Computed values

Ru(0001) surface with a monolayer of hydrogen adsorbed at fcc hollow sites, Al atom (bonded to 3 Cl, and to Ru of the surface) of intact adsorbed AlCl3, 0.99 nm⁻² coverage by RPBE ΔSCF on r²SCAN+rVV10 geometries (remark: its lab check passed, but had no case like this; its calibration, in a metal, may not carry over) -> Al 2p3/2 binding energy (referenced to the Fermi level, calibrated to one measured line) 73.60 eV
wurtzite GaN with Gd on 8.33% of the cation sites, (0001) film at +1% biaxial strain, one quasi-random Ga44Gd4N48 cell by r²SCAN+rVV10 -> volume per cation 23.97 Å^3, c/a lattice parameter ratio 1.587, average internal parameter u 0.3821, mean in-plane stress (tensile positive) 3.7 GPa
wurtzite AlN in P63mc, H on N's site, in the growth that favours it most, with chemical potentials relative to the elements of -0.71 eV for H and -3.26 eV for N by r²SCAN with HSE06 band edges (remark: not checked against measurements) -> formation energy in the +2 charge state with the Fermi level at the valence band maximum -2.80 eV, formation energy in the +1 charge state with the Fermi level at the valence band maximum 0.61 eV, formation energy in the 0 charge state with the Fermi level at the valence band maximum 3.68 eV, formation energy in the -1 charge state with the Fermi level at the valence band maximum 8.54 eV, formation energy in the -2 charge state with the Fermi level at the valence band maximum 13.90 eV, defect formation energy at mid-gap 2.79 eV
the gas-phase reaction CaEt2 → CaHEt + C2H4 by transition-state theory on CCSD(T)//PBE0-D3(BJ) (remark: not checked against measurements; the saddle lies below the separated products) -> lg(k∞/s⁻¹) at T = 200 °C 4.6, lg(k∞/s⁻¹) at T = 300 °C 6.2, lg(k∞/s⁻¹) at T = 400 °C 7.3
gaseous Sn(OMe), name: methoxotin by binary-encounter-Bethe (BEB) theory on Hartree-Fock orbitals with an ωB97M-V threshold (remark: not checked against measurements) -> Maxwell-averaged electron ionisation rate coefficient ⟨σv⟩ at Te = 2 eV 1.1e-15 m³/s, Maxwell-averaged electron ionisation rate coefficient ⟨σv⟩ at Te = 3 eV 5e-15 m³/s, Maxwell-averaged electron ionisation rate coefficient ⟨σv⟩ at Te = 5 eV 2.1e-14 m³/s, Maxwell-averaged electron ionisation rate coefficient ⟨σv⟩ at Te = 10 eV 7.8e-14 m³/s
gaseous SnHBr, name: bromohydridotin by ωB97X-D3(BJ) -> zero-point energy 0.163 eV
pair of neutral Sr and Hf atoms in vacuum, most stable electronic state found by scalar-relativistic r²SCAN -> highest occupied molecular orbital (HOMO) energy at r = 0.35 Å -3.60 eV, highest occupied molecular orbital (HOMO) energy at r = 0.4 Å -4.16 eV, highest occupied molecular orbital (HOMO) energy at r = 0.45 Å -4.28 eV, highest occupied molecular orbital (HOMO) energy at r = 0.5 Å -4.88 eV, highest occupied molecular orbital (HOMO) energy at r = 0.6 Å -4.85 eV, highest occupied molecular orbital (HOMO) energy at r = 0.7 Å -4.85 eV
wurtzite GaN with Zn on 16.7% of the cation sites and Hf on 16.7% of the cation sites, (0001) film at -2% biaxial strain, one quasi-random Ga32Zn8Hf8N48 cell, single domain by DFT (LDA) (remark: the same calculation in r2SCAN+rVV10 missed its lab check) -> clamped-film piezoelectric coefficient d33,f along the film normal 3.09 pm/V
Si(111), with one H on each top Si atom, etch step (*Si)SiF3 + H2O(g) → *SiH + SiF3(OH)(g) (H2O breaking the last Si-Si back bond), 1.15 nm² cell by transition-state theory on RPBE//r²SCAN+rVV10 (remark: r2SCAN+rVV10 missed its lab check on barriers) -> log10 of the rate per empty site in s⁻¹ for gas-phase reactant at 1 Torr crossing the barrier at 25 °C -24.8, log10 of the rate per empty site in s⁻¹ for gas-phase reactant at 1 Torr crossing the barrier at 250 °C -13.2, log10 of the rate per empty site in s⁻¹ for gas-phase reactant at 1 Torr crossing the barrier at 600 °C -6.8
Cl on O's site in amorphous Ga2O3, at an O site originally bonded to Ga at 1.86 Å, Ga at 1.86 Å, Ga at 1.89 Å, Fermi level at the conduction band minimum, against ½Cl2 and ½O2 by HSE06 (relaxed in HSE06) (remark: a learned potential made the glass; not checked against measurements; one site in one model; may include the glass's own relaxation; includes a lasting rearrangement of the glass) -> E_form, charge state +1 3.69 eV, E_form, charge state -1 3.73 eV
amorphous In-Ga oxide (In:Ga = 1:2), Ga atom (bonded to 4 O; 3.20 Å from the defect) at interstitial H (charge -1; as H on metal; nearest metals Ga at 1.5 Å, In at 3.0 Å, In at 3.0 Å, Ga at 3.1 Å and Ga at 3.2 Å) by HSE06 on r²SCAN geometries (remark: such values missed their lab check; a learned potential made the glass; usually not the lowest form at this charge) -> C_Q(⁷¹Ga) 15.5 MHz
CaCu2P2 in I4/mmm, r2SCAN-optimized geometry by DFT-PBEsol -> resistivity–mean free path product for transport along a, constant-λ approximation 27.0 ×10⁻¹⁶ Ω m², ρλ along the c axis at constant λ 17.7 ×10⁻¹⁶ Ω m², ratio λ/⟨σ⟩ of mean free path to direction-averaged conductivity (constant λ) 23.0 ×10⁻¹⁶ Ω m²
gadolinium- and scandium-doped Pca2_1 Hf0.5Zr0.5O2 with the two dopants on 3.12% and 3.12% of the cation sites respectively and 1.56% of the O sites vacant for charge compensation, zero pressure, single Hf15Zr15GdScO63 SQS realization, uniform (no nucleation or domain walls) switching through the tetragonal phase by r²SCAN+rVV10 (remark: not checked against measurements) -> ferroelectric switching energy barrier 42.7 meV per formula unit, ΔE between final and initial polarization states, E_final − E_initial, with dopants kept on their original sites 13.2 meV per formula unit, spontaneous polarisation along c, taken as half the switched charge 48.5 μC cm⁻²
bare, unpassivated (-111) surface of the monoclinic polymorph of HfO2, F atom (bonded to 3 Hf of the surface) of reacted WF6 (split into F5W (on Hf and O) and F (on Hf)), 0.76 nm⁻² coverage by r²SCAN on r²SCAN+rVV10 geometries (remark: other products may be lower) -> ground-state Bader charge of F -0.79 e, net Bader charge of the core-ionized fluorine atom, core-hole charge included -0.05 e, Bader electrons gained by the adsorbate upon core-hole creation (overestimates the charge transfer) 0.12
reaction cyclo[CH2CH2CH2CHCHCH]* → chd* + H* on Si-terminated TiSi(210) (axes b < c < a), chd: 1,3-cyclohexadiene by RPBE//rev-vdW-DF2 (remark: not checked against measurements) -> reaction energy E_rxn, non-interacting separate adsorbates 0.48 eV
polar orthorhombic (Pca21) Hf0.5Zr0.5O2 with Mn on 6.25% of the cation sites and compensating vacancies on 3.12% of the O sites, stress-free, one quasi-random Hf15Zr15Mn2O62 cell, uniform polarization reversal with the polar and spacer layers swapping roles by DFT (r2SCAN) (remark: the same calculation in r2SCAN+rVV10 missed its lab check; real films switch at far lower fields) -> forward-switching intrinsic Ec, from the steepest gradient of the energy–polarization path 10.2 MV/cm, ideal coercive field from the steepest point of the switching energy profile, backward 6.3 MV/cm
tetragonal (P42/nmc) Hf0.75Zr0.25O2 with Ga on 6.25% of the cation sites and compensating vacancies on 1.56% of the O sites, stress-free, one quasi-random Hf23Zr7Ga2O63 cell by r²SCAN+rVV10 (remark: this method missed its lab check; the tetragonal cell is distorted, and is tetragonal only on average; the cell is held, and may deform if free; functionals disagree widely) -> tr(ε^S)/3 (static, relative) 48.1, smallest principal static relative permittivity, strain-clamped 31.3, intermediate principal static dielectric constant (strain-clamped) 48.1, largest principal static dielectric constant at fixed strain 64.9
beta-Si3N4 in P63/m, Ti at an interstitial site (Ti_i), charge 0, spin 1, about Ci symmetry, nucleus: N with 3 Si at 1.73 Å, 3.31 Å from the atom with the most spin, mean of 2 alike by hybrid DFT (HSE06) (remark: this charge is never the stable one) -> isotropic part of the nitrogen-14 hyperfine tensor 3.08 MHz, ¹⁴N anisotropic hyperfine constant b (A∥ = a + 2b) 0.39 MHz, ¹⁴N NQCC -2.31 MHz, quadrupole asymmetry parameter 0.12, site spin magnetisation (Voronoi-cell integration) 0.028 electrons, s contribution to the site's PAW-sphere spin magnetisation 0.002 electrons
amorphous oxide with a metal composition of In:Ga:Zn = 1:1:4, Zn atom (bonded to 4 O; 3.31 Å from the defect) at an O vacancy holding two H (charge 0; as two H on metals; the missing O was bonded to 1 Ga and 2 Zn; nearest metals Zn at 1.8 Å, Zn at 1.9 Å, Ga at 2.4 Å, Zn at 3.3 Å and Ga at 3.3 Å) by HSE06 on r²SCAN geometries (remark: such values missed their lab check; a learned potential made the glass) -> ⁶⁷Zn quadrupolar coupling constant C_Q 16.8 MHz
Rh(211) with adsorbed Al(CH3)Cl2 by detailed balance with unit sticking on optB88-vdW//rev-vdW-DF2 (remark: the same calculation in rev-vdW-DF2 missed its lab check on binding energies; some starts fell apart, so it may be short-lived) -> common logarithm of the desorption rate coefficient k_des in s⁻¹ at 200 °C -10.2, common logarithm of the desorption rate coefficient k_des in s⁻¹ at 300 °C -5.4, common logarithm of the desorption rate coefficient k_des in s⁻¹ at 400 °C -2.0
gaseous tBuNHNH2, name: tert-butylhydrazine by ωB97X-D3(BJ) -> longest N-H bond 1.017 Å, r(N-N) 1.420 Å
amorphous oxide of In and Zn in the atomic ratio 1:3, O atom (bonded to 1 In and 4 Zn; to 1 In and 3 Zn without the defect; 3.57 Å from the defect) at an O vacancy holding two H (charge +2; as one H on metal and a hydroxyl; the missing O was bonded to 2 In and 2 Zn; nearest metals Zn at 1.8 Å, Zn at 2.3 Å, In at 2.5 Å, In at 2.6 Å and Zn at 2.8 Å) by DFT (r2SCAN) (remark: not checked against measurements; a learned potential made the glass; without the cell's charged background, about 0.2 eV higher per unit of positive charge; with the core hole its sign may differ) -> initial-state chemical shift of the O 1s binding energy from its mean in the defect-free film 0.41 eV, initial-state O 1s core-level binding energy shift relative to the same atom in the defect-free structure 0.22 eV
a 6-atom Ag cluster on bare TiN(111), ending in Ti, lowest form found, unreacted with the surface by RPBE (remark: the same calculation in r2SCAN+rVV10 missed its lab check; a larger cell may hold a lower, longer shape; the program warned about an electronic state; the slab's magnetism may be an artefact) -> average adatom–adatom binding energy per atom of the cluster, isolated-adatom reference (positive = attractive) 0.02 eV, single-atom removal energy, referenced to an isolated adatom on the surface 0.04 eV
aqueous Si(OH)F2-CH2SiH3 + HF2⁻ reaction (Si-C bond broken, SiC or SiCO cluster model), 1 M etchant, 3 more waters treated explicitly, associative channel by ωB97M-V/SMD//B3LYP-D4 (remark: this method missed its lab check) -> third-intermediate (adduct) electronic energy relative to the reactants at infinite separation -69.7 kJ mol⁻¹, electronic energy of the fourth transition state relative to the separated reactants (Si-C breaks and H transfer) 44.3 kJ/mol, ΔE_elec of the product complex vs. separated reactants -166.3 kJ mol⁻¹
HI adsorbed on Si-terminated PtSi(011) (axes b < a < c) by rev-vdW-DF2 (remark: this method missed its lab check on binding energies; some starts fell apart, so it may be short-lived) -> Gibbs adsorption energy within the harmonic approximation at 200 °C and 10 Pa 0.74 eV, Gibbs adsorption energy within the harmonic approximation at 300 °C and 10 Pa 0.94 eV, Gibbs adsorption energy within the harmonic approximation at 400 °C and 10 Pa 1.15 eV
gaseous SiH3OO, name: silylperoxyl radical by r²SCAN-D4//ωB97X-D3(BJ) (remark: not checked against measurements) -> vertical ionisation energy (VIE) 10.26 eV, vertical electron affinity 1.03 eV, adiabatic EA with rearrangement of the anion 2.57 eV, vertical photodetachment energy of the anion in its rearranged form 3.53 eV
gaseous TeMe(NCO), name: (isocyanato)(methyl)tellurium by ωB97M-V//ωB97X-D3(BJ) -> energy change of the cation on relaxation from the neutral geometry -0.13 eV, anion energy change on optimisation from the neutral molecule's geometry -1.19 eV
amorphous oxide with a metal composition of In:Ga:Zn = 4:1:1, O atom (of those within 4 Å) whose 1s level changes most at an O vacancy holding one H (charge +1) by HSE06 ΔSCF on r²SCAN geometries (remark: not checked against measurements; a learned potential made the glass; some sites include a lasting rearrangement of the glass) -> O 1s binding energy shift scatter (1σ, 12 sites) 0.32 eV
c-Ge (Fd-3m) containing 1.4×10²¹ Al atoms per cm³ on lattice sites (3.12 at.%), periodic neutral impurities, r2SCAN lattice of the undoped host, spin-orbit coupling neglected, conduction band minimum taken at the L point by HSE06 on r²SCAN geometries (remark: not checked against measurements) -> Γ-valley energy relative to the conduction band minimum in the undoped host -0.047 eV, doping-induced shift of the Γ valley relative to the conduction band edge 0.053 eV, CBM-referenced energy of the pristine host's conduction valley at 0.81 of the Γ→X path 0.323 eV, doping-induced shift of the conduction band valley at 0.81 of the way from Γ to X relative to the band edge -0.056 eV
amorphous Al2O3 with 7.2 OH per nm², reaction Hf(OtBu)4 → Hf(OtBu)3* + OtBu* (Hf(OtBu)4 = tetrakis(tert-butoxo)hafnium), 2.22 nm² cell, gas at 10 Pa by transition-state theory on rev-vdW-DF2//r²SCAN+rVV10 (remark: this method missed its lab check on sticking probabilities; includes a surface proton's move; one patch of a glass that a learned potential made; other bonds change too; the product can fall back, so it assumes a further step that takes 1 s; the saddle may be that of another motion; the slab has a lower form; with estimated vibrations) -> log10 of the net rate per site in s⁻¹ at 150 °C, ignoring competing reactions -1.5, log10 of the net rate per site in s⁻¹ at 250 °C, ignoring competing reactions -5.0, log10 of the net rate per site in s⁻¹ at 350 °C, ignoring competing reactions -7.3, log10 of the net rate per site in s⁻¹ at 450 °C, ignoring competing reactions -9.1
H-terminated Si0.5Ge0.5(001)-(2×1), pseudomorphically strained to Si (−2.0%), reaction H* + H* → H2(g) (recombinative desorption) at neighbouring atoms of two dimers in one row (Si-H and Si-H), 2.36 nm² surface cell by RPBE//r²SCAN+rVV10 (remark: r2SCAN+rVV10 missed its lab check on barriers; one random arrangement of the alloy) -> Ea 2.17 eV, reverse activation barrier measured from the adsorbed final state 0.00 eV, overall kinetic barrier for reaction and desorption (largest cumulative climb between any state and a later one) 2.17 eV
a-HfO2 on a-Al2O3, Al atom (bonded to 4 O at 1.73 to 1.85 Å; 2.0 Å from the defect's centre; 1.4 Å into the amorphous Al2O3 from the interface) at an O vacancy (charge +2; 0.5 Å into the amorphous Al2O3 from the interface) in a stack by r²SCAN ΔSCF on HSE06 geometries (remark: atoms' shifts narrowly missed their lab check; one small model of the interface; includes a wider rearrangement of the stack; the frozen core made Al's shifts 12% off in test molecules) -> Al 2p core-electron binding energy shift (ΔCEBE), zeroed at the interior average of the amorphous Al2O3 film without the defect 0.81 eV